Calculated properties

formula & symmetry & case & method & result \\
\hline
In3MnSr & Pm-3m & +1% strain applied along the [001] axis & HLE16 & largest atomic spin magnetic moment 3.725 μ_B \\
Hg4S2SeTe & I-42m & - & PET-MAD-S 1.6 (machine-learned potential) & lowest optical phonon frequency at Γ (imaginary shown as negative) 25.79 cm^-1 \\
K4NiO4 & C2/m & no spin & PBEsol & atomic volume 17.1 Å^3/atom \\
Cu6GaSb & Pmm2 & - & PET-OMat-S (machine-learned potential) & lowest optical phonon frequency at Γ (imaginary shown as negative) 65.12 cm^-1 \\